{"compound": "orthorhombic barium silver titanium sulfide (BaAg2TiS4)", "space_group": "I222, no. 23", "system": "(010) face, film thickness 10.5 Å", "method": "PET-OMat-S (machine-learned potential)", "specific surface energy [J/m2]": 0.17}
{"compound": "tetragonal ordered Ga0.2Al0.8P (100) surface", "space_group": "I-4, no. 82", "system": "film thickness 8.7 Å", "method": "r2SCAN", "remark": "doubtful: it includes the strain energy of another functional's geometry", "specific surface energy [J/m2]": 1.65}
{"compound": "zinc-blende InP", "space_group": "F-43m", "system": "(110) surface, 6.3 Å film", "measured": "surface energy 0.86 J/m² (single crystal, (110) face, indentation bend fracture)", "method": "SevenNet-l3i5 (machine-learned potential)", "specific surface energy [J/m2]": 0.58}
{"compound": "tetragonal tungsten trioxide (100) surface", "space_group": "P4/ncc, no. 130", "system": "film thickness 13.1 Å", "method": "vdW-DF-cx", "remark": "doubtful: it includes the strain energy of another functional's geometry", "specific surface energy [J/m2]": 1.10}
{"compound": "monoclinic AlAuAsBr (010) surface", "space_group": "Cc, no. 9", "system": "film thickness 13.7 Å", "method": "PBE", "remark": "doubtful: it includes the strain energy of another functional's geometry", "specific surface energy [J/m2]": 0.25}
{"compound": "hexagonal zirconium titanium indium nitride (ZrTiInN)", "space_group": "P-6m2, no. 187", "system": "(11-20) face, film thickness 6.4 Å", "method": "SevenNet-0 (machine-learned potential)", "specific surface energy [J/m2]": 1.42}
{"compound": "monoclinic intermetallic AgCu2Sn2 (100) surface", "space_group": "C2/m, no. 12", "system": "film thickness 11.6 Å", "method": "PET-OMAD-S (machine-learned potential)", "specific surface energy [J/m2]": 0.81}
{"compound": "osbornite (titanium nitride)", "system": "(001) face, film thickness 16.8 Å", "method": "PBEsol", "specific surface energy [J/m2]": 1.43}
{"compound": "hexagonal intermetallic RhCo (10-10) surface", "space_group": "P6_3/mmc, no. 194", "system": "film thickness 6.8 Å", "method": "WC", "remark": "doubtful: it includes the strain energy of another functional's geometry", "specific surface energy [J/m2]": 2.45}
{"compound": "L11 CuNi (10-10) surface", "system": "film thickness 6.4 Å", "method": "LDA", "remark": "doubtful: it includes the strain energy of another functional's geometry", "specific surface energy [J/m2]": 2.57}
{"compound": "rhombohedral titanium tantalum carbide (TiTaC2)", "space_group": "R-3m, no. 166", "system": "(11-20) face, film thickness 7.7 Å", "method": "PBE", "remark": "doubtful: it includes the strain energy of another functional's geometry", "specific surface energy [J/m2]": 3.53}
{"compound": "CdH2", "space_group": "Fm-3m", "system": "(111) surface, 11.7 Å film", "method": "PBE", "remark": "doubtful: it includes the strain energy of another functional's geometry", "specific surface energy [J/m2]": -0.43}
{"compound": "monoclinic Al2GaN2As (100) surface", "space_group": "P2_1, no. 4", "system": "film thickness 15.5 Å", "method": "MACE-MPA-0 (machine-learned potential)", "specific surface energy [J/m2]": 0.62}
{"compound": "trigonal Al3P2As (11-20) surface", "space_group": "P3m1, no. 156", "system": "film thickness 3.9 Å", "method": "AM05", "remark": "doubtful: it includes the strain energy of another functional's geometry", "specific surface energy [J/m2]": 0.73}
{"compound": "monoclinic intermetallic Ni2Cu5 (100) surface", "space_group": "C2/m, no. 12", "system": "film thickness 4.0 Å", "method": "PBE", "specific surface energy [J/m2]": 1.86}
{"compound": "tetragonal gallium aluminum phosphide (GaAl2P3)", "space_group": "I-4m2, no. 119", "system": "(100) face, film thickness 3.9 Å", "method": "PBEsol", "specific surface energy [J/m2]": 0.78}